Simulation summary

[RPBE + harmonic transition-state theory on rescaled r²SCAN geometries and vibrations] Ni2Si [Pnma], P migration by the interstitial mechanism, at rest P takes a site of Si and pushes that atom out, in the fastest direction, along [010], under 1 bar of P2, as if the solution stayed dilute and no compound formed (remark: not checked against measurements; the lowest interstitial has a host atom off its site, which may take a high barrier to reach; in the undisturbed crystal it would dissolve less, bind to vacancies more strongly and perhaps move faster; the small cell strains the saddle, raising its energy; reaching this path from the most stable site may cost more): log₁₀ of the permeability Φ (atoms m⁻¹ s⁻¹) at 100 °C = -24.1, log₁₀ of the permeability Φ (atoms m⁻¹ s⁻¹) at 400 °C = -5.5, log₁₀ of the permeability Φ (atoms m⁻¹ s⁻¹) at 800 °C = 3.2
[PBEsol ΔSCF on HSE06 geometries] amorphous Al₂O₃ on an amorphous InGaZnO₄ substrate, added N atom (bonded to 3 Al at 1.80 to 1.82 Å; 1.8 Å into the amorphous Al2O3 from the interface) at an O vacancy with added N (charge -1; 1.8 Å into the amorphous Al2O3 from the interface) in a stack (remark: atoms' shifts narrowly missed their lab check; one small model of the interface): core-level N 1s binding energy (on a scale that puts the mean O 1s line of the amorphous Al2O3 at 531 eV, calibrated to one measured line of each element) = 395.62 eV
[harmonic transition-state theory on optB88-vdW//rev-vdW-DF2] reaction AlH2(Cp)* → AlH2* + (Cp)* on Al-terminated Ni2Al3(10-11) (remark: the same calculation in rev-vdW-DF2 missed its lab check on barriers; an earlier saddle may be higher; no saddle was found on the path): log10 k_b (s⁻¹ per site, unit coverages) at 300 °C = 7.4, log10 γ at 300 °C, γ = reaction probability per gas-surface collision = 0.0
[DFT (LDA)] polar Pca2₁ phase of HfO₂ with 6.25 cat.% Sn, clamped to the polar phase's (111) plane at 0% biaxial strain, in its own lowest orientation, one quasi-random Hf30Sn2O64 cell (remark: not checked against measurements): calculated bandgap (counting any defect levels) = 3.82 eV
[DFT (r2SCAN)] a-InGaZnO (In:Ga:Zn = 2:1:3), Zn atom (bonded to 4 O; to 5 O without the defect; 3.86 Å from the defect) at an O vacancy holding one H (charge -1; as H on metal; the missing O was bonded to 3 In and 1 Zn; nearest metals In at 2.0 Å, In at 2.1 Å, Zn at 2.4 Å, Zn at 3.2 Å and Zn at 3.2 Å) (remark: such values missed their lab check; a learned potential made the glass; it may ionize in a larger cell; metals trap two of the electrons, and in HSE06 such forms are almost never as stable as charge +1; includes a lasting rearrangement of the glass): C_Q (e²qQ/h) of ⁶⁷Zn = 14.6 MHz, η_Q = 0.49
[ωB97M-V/SMD//B3LYP-D4] the third transition state in the aqueous cleavage of the Si-H bond of Si-H at a corner of a ten-atom cage cut from silicon and capped with H, as on a (111) face (a cluster model of silicon) by water (helped by NH3), 3 further explicit waters, etchant at 1 mol/L, associative path; at this point: H transfer: q_IAO(central Si) = 0.59 e, IAO-derived partial atomic charge on the H being displaced = -0.40 e
[r²SCAN+rVV10//rev-vdW-DF2] the reaction Mo(CH2CHCH2)Cp(CO)2* → Mo(CH2CCH2)Cp(CO)2* + H* on Mo(321) precovered with 10.8 O per nm², 1.67 nm² cell (remark: the same calculation in rev-vdW-DF2 missed its lab check on clean surfaces' barriers; an adsorbed state may be short-lived; it may split as it lands): activation barrier relative to the adsorbed reactant = 1.29 eV
[r²SCAN+rVV10] 6-cation-layer rutile (P42/mnm) TiO₂(110) slab in vacuum, 2×1 cell, bare, doped with 1 La for Ti and 1 F for O per 38 Å² cell, dopants in the middle layers (remark: not checked against measurements; the k-mesh can miss a band edge): ionization potential (IP) at the face with the higher vacuum level = 7.75 eV, E_vac − E_VBM at the surface with the lower E_vac = 6.21 eV, electron affinity (E_vac − E_C), higher-E_vac face = 6.51 eV, electron affinity (E_vac − E_C), lower-E_vac surface = 4.96 eV, calculated bandgap (counting any surface states) = 1.25 eV